First-principles data

gaseous Ni(PH3), name: (phosphine)nickel by PBE0-D3(BJ)//ωB97X-D3(BJ) (remark: not checked against measurements) => adiabatic ionization energy (AIE) 5.99 eV, vertical detachment energy (VDE) of the anion 1.00 eV
gaseous PtBr, name: platinum monobromide by PBE0-D3(BJ)//ωB97X-D3(BJ) (remark: not checked against measurements) => adiabatic ionization energy (AIE) 9.24 eV
gaseous CClBrI, name: bromochloroiodomethyl radical by B2GP-PLYP-D3(BJ)//ωB97X-D3(BJ) => adiabatic ionization energy (AIE) 7.67 eV
gaseous RhS2, name: rhodium disulfide by ωB97M-V//ωB97X-D3(BJ) (remark: not checked against measurements; unsure, as CCSD(T) disagrees; a ground state's spin is unsure; a species has a lower, rearranged form) => adiabatic ionization energy (rearranged cation) 6.68 eV
gaseous AsF5, name: arsenic pentafluoride by PBE0-D3(BJ)//ωB97X-D3(BJ) (remark: not checked against measurements) => adiabatic IP (cation fragments into a weakly bound complex) 13.51 eV, VEA 0.75 eV, electron affinity (adiabatic) 2.73 eV, vertical detachment energy (VDE) of the anion 4.47 eV
gaseous AlCl(NSi2H6), name: chloro(disilylamido)aluminium by ωB97M-V//ωB97X-D3(BJ) (remark: not checked against measurements) => adiabatic ionization energy (rearranged cation) 6.74 eV
gaseous CoOF, name: fluorooxocobalt by CCSD(T)//ωB97X-D3(BJ) (remark: not checked against measurements; a ground state's spin is unsure) => adiabatic ionization energy (AIE) 11.63 eV
gaseous BN, name: boron mononitride by r²SCAN-D4//ωB97X-D3(BJ) => adiabatic ionization energy (AIE) 11.27 eV